r²SCANh predicts that orthorhombic Cs3LiCu2Te2S in Cmcm has a volume of 40.6 Å³ per atom.